TiAuAl (space group F-43m) | PBEsol0 | calculated smallest direct gap: 1.911 eV
Li2NaInCl6 (space group R3), lattice parameters set to Li2AgInCl6 values | optB88-vdW | calculated smallest direct gap: 3.331 eV